First-principles data

| formula | case | functional | remark | ⁶⁷Zn C_Q [MHz] |
|---|---|---|---|---|
| amorphous InGaZnO4 | Zn atom (bonded to 4 O; to 5 O without the defect; 2.44 Å from the defect) at an O vacancy holding one H (charge +1; as H on metal; the missing O was bonded to 3 In and 1 Zn; nearest metals In at 2.1 Å, In at 2.3 Å, In at 2.4 Å, Zn at 2.4 Å and Zn at 3.0 Å) | LAK on r²SCAN geometries | such values missed their lab check; a learned potential made the glass | 22.6 |